First-principles data

binary-encounter-Bethe (BEB) theory on G0W0 levels//ωB97X-D3(BJ) gives gaseous SiH3(CF3) (name: (trifluoromethyl)silane) (remark: not checked against measurements) a total electron-impact ionization cross section Q_ion(200 eV) of 7.69 Å², a total electron-impact ionization cross section Q_ion(500 eV) of 4.86 Å² and a total electron-impact ionization cross section Q_ion(1000 eV) of 3.04 Å².
binary-encounter-Bethe (BEB) theory on G0W0 levels//ωB97X-D3(BJ) predicts that gaseous InF3(OMe2) (name: (dimethyl ether)trifluoroindium) (remark: not checked against measurements) has a total electron-impact ionization cross section Q_ion(200 eV) of 13.1 Å², a total electron-impact ionization cross section Q_ion(500 eV) of 8.42 Å² and a total electron-impact ionization cross section Q_ion(1000 eV) of 5.32 Å².
binary-encounter-Bethe (BEB) theory on G0W0 levels//ωB97X-D3(BJ) predicts that gaseous SeO2(OH)2 (name: dihydroxodioxoselenium) (remark: not checked against measurements) has a total electron-impact ionization cross section Q_ion(200 eV) of 8.42 Å², a total electron-impact ionization cross section Q_ion(500 eV) of 5.27 Å² and a total electron-impact ionization cross section Q_ion(1000 eV) of 3.28 Å².
binary-encounter-Bethe (BEB) theory on G0W0 levels//ωB97X-D3(BJ) predicts that gaseous WF6(NHMe2) (name: (dimethylamine)hexafluorotungsten) (remark: not checked against measurements) has a total electron-impact ionization cross section Q_ion(200 eV) of 17.0 Å², a total electron-impact ionization cross section Q_ion(500 eV) of 10.9 Å² and a total electron-impact ionization cross section Q_ion(1000 eV) of 6.87 Å².
binary-encounter-Bethe (BEB) theory on G0W0 levels//ωB97X-D3(BJ) predicts that gaseous C2F5Cl (name: chloropentafluoroethane) (remark: not checked against measurements) has a total electron-impact ionization cross section Q_ion(200 eV) of 10.3 Å², a total electron-impact ionization cross section Q_ion(500 eV) of 6.73 Å² and a total electron-impact ionization cross section Q_ion(1000 eV) of 4.26 Å².